With DD-PBE0 on HSE06 geometries, we obtain for the Au<sub>Si</sub>–Li<sub>i</sub> complex in diamond cubic Si (space group Fd-3m) (charge 0, spin 1, about C3v symmetry, nucleus: Si with 4 Si at 2.35 to 2.36 Å, 3.84 Å from the atom with the most spin, mean of 6 alike) (remark: the ground state is unsure; the isotropic part lacks core polarization) an isotropic hyperfine constant a(²⁹Si) of -4.87 MHz and an anisotropic HF interaction constant b for ²⁹Si (defined by A∥ = a + 2b) of -1.73 MHz.
With r2SCAN on HSE06 geometries, we obtain for a Sc<sub>Si</sub> center in β-SiC (3C polytype, charge 0, spin 1/2, about C3v symmetry, nucleus: Si with 4 C at 1.88 to 1.89 Å, 3.3 Å from the atom with the most spin, mean of 3 alike) (remark: the isotropic part lacks core polarization) an isotropic hyperfine constant a(²⁹Si) of 3.22 MHz and an anisotropic HF interaction constant b for ²⁹Si (defined by A∥ = a + 2b) of -0.37 MHz.